Simulation summary

Q: What does PET-OMat-S (machine-learned potential) give for the (010) facet of NiCuAl2 (space group Cm) (8.7 Å thick film)?
A: The surface energy is 1.7 J/m².

Q: What does SCAN give for the (110) facet of rock salt tin(II) selenide (space group Fm-3m) (8.4 Å thick film) (remark: doubtful: it includes the strain energy of another functional's geometry)?
A: The surface energy is 0.2 J/m².

Q: What does DFT-PBE give for the (100) facet of CoNi2Si6 (space group I4/mmm) (3.8 Å thick film)?
A: The surface energy is 1.4 J/m².

Task: estimate the DFT-PBE result for the (001) facet of B20 rhodium monogermanide (9.7 Å thick film) (remark: doubtful: it includes the strain energy of another functional's geometry).
Answer: surface energy 1.0 J/m²

Q: What does rev-vdW-DF2 give for the (100) surface of LaRhSi3 (space group I4mm) (4.2 Å film) (remark: doubtful: it includes the strain energy of another functional's geometry)?
A: The surface energy is 1.4 J/m².

Q: What does PET-OMAD-S (machine-learned potential) give for the (010) facet of TaMo (space group Cmmm) (6.9 Å thick film)?
A: The surface energy is 2.8 J/m².

Q: What does MACE-MPA-0 (machine-learned potential) give for the (11-20) facet of SrCdF4 (space group R-3m) (4.0 Å thick film)?
A: The surface energy is 0.5 J/m².

Q: What does PET-MAD-S 1.6 (machine-learned potential) give for the (11-20) facet of Cd2Zn3S4Se (space group R3m) (4.0 Å thick film)?
A: The surface energy is 0.4 J/m².